r2SCAN+U+rVV10 predicts that BaCu2MnCl8 [C2/m, no. 12] has a mean atomic volume of 25.4 A^3/atom.
r2SCAN+rVV10 predicts that AgHgCl4 [P2_1/c, no. 14] has a mean atomic volume of 25.4 A^3/atom.
r²SCAN gives SrAg3O4 [Pm-3n] a mean atomic volume of 13.9 A^3/atom.
r2SCAN+rVV10 gives Fe2TiTe3 [P2_1/m, no. 11] a mean atomic volume of 24.4 A^3/atom.
r2SCAN+U predicts that FrNiO2 [C2/m, no. 12] has a mean atomic volume of 23.0 A^3/atom.
r2SCAN+U predicts that CaCuO2 [Cmmm, no. 65] has a mean atomic volume of 11.9 A^3/atom.
r2SCAN+rVV10 gives TaV2Se6 [C2/m, no. 12] a mean atomic volume of 22.1 A^3/atom.
r2SCAN+rVV10 gives La3Bi2S [P-3m1, no. 164] a mean atomic volume of 32.4 A^3/atom.
r²SCAN gives Pd8Sn2B [Immm] a mean atomic volume of 15.2 A^3/atom.
r²SCAN gives La3ON2 [P-3m1] a mean atomic volume of 18.1 A^3/atom.
r²SCAN gives RaSrCu3AmO7 [Pmm2] a mean atomic volume of 13.4 A^3/atom.
r²SCAN gives TiMn2Ga3 [Cmmm, no. 65] a mean atomic volume of 14.7 A^3/atom.
r²SCAN predicts that Ti4GaSnN2 [P-6m2, no. 187] has a mean atomic volume of 13.6 A^3/atom.
r²SCAN gives LiAu5 [Cmmm, no. 65] a mean atomic volume of 16.8 A^3/atom.
r²SCAN gives LiVPt6 [P4/mmm, no. 123] a mean atomic volume of 14.4 A^3/atom.
r2SCAN+rVV10 predicts that Ca6Bi3P [P21/c] has a mean atomic volume of 33.8 A^3/atom.